First-principles data

Task: estimate the PBE0-D3(BJ) result for the gas-phase reaction Si(tBu)4 → Si(tBu)3 + tBu.
Answer: Si-C distance to the leaving ligand in the reactant 1.960 Å, total Wiberg-Mayer bond order to the leaving ligand 0.85, relaxed force constant of the bond that breaks 202 N/m, Bader charge on the leaving ligand in the reactant -0.67 e and electronic dissociation energy to unrelaxed fragments 362 kJ/mol

Q: What does PBE0-D3(BJ) give for the gas-phase reaction Si(OMe)3(dmp) → Si(OMe)3 + dmp (dmp: 3-dimethylaminopropyl)?
A: The Si-C distance to the leaving ligand in the reactant is 1.860 Å, the Si-N distance to the leaving ligand in the reactant is 2.948 Å, the total Wiberg-Mayer bond order to the leaving ligand is 0.89, the relaxed force constant of the bond that breaks is 295 N/m, the Bader charge on the leaving ligand in the reactant is -0.67 e and the electronic dissociation energy to unrelaxed fragments is 447 kJ/mol.